Simulation summary

We ran HISS on interstitial H in amorphous In-Si oxide (In:Si = 14:1) (Fermi level at the conduction band minimum, against ½H2) (remark: a learned potential made the glass; not checked against measurements) and found that its standard deviation of the site-dependent formation energy for the charge state q = +1 is 0.19 eV and its site-to-site spread (1σ) in the formation energy of the -1 state with only the hydride counted for the -1 state is 0.36 eV.